Simulation summary

La2Rh3ZnGe4 in P-4m2 was studied in DFT (r2SCAN), where its unscreened Drude plasma frequency ħω_p equals 3.99 eV, its smallest principal Drude plasma energy ħω_p equals 2.41 eV, its lowest bulk plasmon energy equals 14.98 eV, its plasmonic figure of merit −ε′/ε″ at 633 nm equals 0.23, its solar absorptance α_s (opaque) equals 41 % and its luminous transmittance of a 10 nm thick film equals 37 %.
Within DFT (r2SCAN), La2CuGe3 in Fmmm, no. 69 is found to have an unscreened Drude plasma frequency ħω_p of 2.60 eV, a smallest principal Drude plasma energy ħω_p of 2.38 eV, a lowest bulk plasmon energy of 13.66 eV, a plasmonic figure of merit −ε′/ε″ at 633 nm of 0.01, a solar absorptance α_s (opaque) of 49 % and a luminous transmittance of a 10 nm thick film of 29 %.
Within DFT (r2SCAN), Mg15Cu in P-6m2 is found to have an unscreened Drude plasma frequency ħω_p of 6.06 eV, a smallest principal Drude plasma energy ħω_p of 5.94 eV, a lowest bulk plasmon energy of 11.03 eV, a plasmonic figure of merit −ε′/ε″ at 633 nm of 3.3, a solar absorptance α_s (opaque) of 12 % and a luminous transmittance of a 10 nm thick film of 23 %.
Y2AgZn16 in R3m, no. 160 was studied in DFT (r2SCAN), where its unscreened Drude plasma frequency ħω_p equals 3.95 eV, its lowest bulk plasmon energy equals 12.18 eV, its solar absorptance α_s (opaque) equals 35 %, its luminous transmittance of a 10 nm thick film equals 16 %, its bandwidth of hyperbolic dispersion equals 0.00 eV and its average interband ε₂ between 800 and 2500 nm equals 49.
Ta4RuRh5 in P-1, no. 2 was studied in DFT (r2SCAN), where its unscreened Drude plasma frequency ħω_p equals 3.16 eV, its smallest principal Drude plasma energy ħω_p equals 2.77 eV, its lowest bulk plasmon energy equals 23.99 eV, its solar absorptance α_s (opaque) equals 41 %, its luminous transmittance of a 10 nm thick film equals 14 % and its bandwidth of hyperbolic dispersion equals 0.00 eV.
Mg6Pd5Zn in Immm, no. 71 was studied in DFT (r2SCAN), where its unscreened Drude plasma frequency ħω_p equals 6.61 eV, its smallest principal Drude plasma energy ħω_p equals 6.29 eV, its lowest bulk plasmon energy equals 12.01 eV, its plasmonic figure of merit −ε′/ε″ at 633 nm equals 1.8, its solar absorptance α_s (opaque) equals 20 % and its luminous transmittance of a 10 nm thick film equals 44 %.
Within DFT (r2SCAN), Ca2IrCuN in P4/mmm, no. 123 is found to have an unscreened Drude plasma frequency ħω_p of 4.77 eV, a smallest principal Drude plasma energy ħω_p of 2.96 eV, a lowest bulk plasmon energy of 13.73 eV, a plasmonic figure of merit −ε′/ε″ at 633 nm of 0.39, a solar absorptance α_s (opaque) of 43 % and a luminous transmittance of a 10 nm thick film of 37 %.
CaAu2ZnAl2 in P-3m1, no. 164 was studied in DFT (r2SCAN), where its unscreened Drude plasma frequency ħω_p equals 6.18 eV, its smallest principal Drude plasma energy ħω_p equals 2.95 eV, its lowest bulk plasmon energy equals 12.96 eV, its plasmonic figure of merit −ε′/ε″ at 633 nm equals 0.08, its solar absorptance α_s (opaque) equals 33 % and its luminous transmittance of a 10 nm thick film equals 20 %.
Within DFT (r2SCAN), Zr2BeP in P21/m, no. 11 is found to have an unscreened Drude plasma frequency ħω_p of 3.75 eV, a smallest principal Drude plasma energy ħω_p of 2.72 eV, a lowest bulk plasmon energy of 18.36 eV, a solar absorptance α_s (opaque) of 49 %, a luminous transmittance of a 10 nm thick film of 29 % and a bandwidth of hyperbolic dispersion of 0.00 eV.
Within DFT (r2SCAN), LaNiCu2Ga in Imm2, no. 44 is found to have an unscreened Drude plasma frequency ħω_p of 5.07 eV, a smallest principal Drude plasma energy ħω_p of 3.20 eV, a lowest bulk plasmon energy of 12.81 eV, a plasmonic figure of merit −ε′/ε″ at 633 nm of 0.57, a solar absorptance α_s (opaque) of 33 % and a luminous transmittance of a 10 nm thick film of 26 %.
Within DFT (r2SCAN), La2Pt4GeSb3 in P-4m2 is found to have an unscreened Drude plasma frequency ħω_p of 3.97 eV, a smallest principal Drude plasma energy ħω_p of 2.95 eV, a lowest bulk plasmon energy of 14.54 eV, a solar absorptance α_s (opaque) of 47 %, a luminous transmittance of a 10 nm thick film of 26 % and a bandwidth of hyperbolic dispersion of 0.00 eV.
CaRhIrGe2 in I-4m2, no. 119 was studied in DFT (r2SCAN), where its unscreened Drude plasma frequency ħω_p equals 4.34 eV, its smallest principal Drude plasma energy ħω_p equals 3.82 eV, its lowest bulk plasmon energy equals 14.94 eV, its solar absorptance α_s (opaque) equals 49 %, its luminous transmittance of a 10 nm thick film equals 31 % and its bandwidth of hyperbolic dispersion equals 0.00 eV.
SrPt2SbAs in P4/nmm, no. 129 was studied in DFT (r2SCAN), where its unscreened Drude plasma frequency ħω_p equals 4.19 eV, its smallest principal Drude plasma energy ħω_p equals 2.27 eV, its lowest bulk plasmon energy equals 14.86 eV, its plasmonic figure of merit −ε′/ε″ at 633 nm equals 0.49, its solar absorptance α_s (opaque) equals 42 % and its luminous transmittance of a 10 nm thick film equals 40 %.
LaYInGa in P4mm, no. 99 was studied in DFT (r2SCAN), where its unscreened Drude plasma frequency ħω_p equals 3.64 eV, its smallest principal Drude plasma energy ħω_p equals 3.10 eV, its lowest bulk plasmon energy equals 11.04 eV, its plasmonic figure of merit −ε′/ε″ at 633 nm equals 0.15, its solar absorptance α_s (opaque) equals 39 % and its luminous transmittance of a 10 nm thick film equals 19 %.
Within DFT (r2SCAN), Hf2CoNi in Fm-3m, no. 225 is found to have an unscreened Drude plasma frequency ħω_p of 4.46 eV, a lowest bulk plasmon energy of 18.04 eV, a solar absorptance α_s (opaque) of 45 %, a luminous transmittance of a 10 nm thick film of 30 % and an average interband ε₂ between 800 and 2500 nm of 32.
Within DFT (r2SCAN), Ta6SnSb in Pm-3, no. 200 is found to have an unscreened Drude plasma frequency ħω_p of 3.33 eV, a solar absorptance α_s (opaque) of 44 %, a luminous transmittance of a 10 nm thick film of 19 % and an average interband ε₂ between 800 and 2500 nm of 35.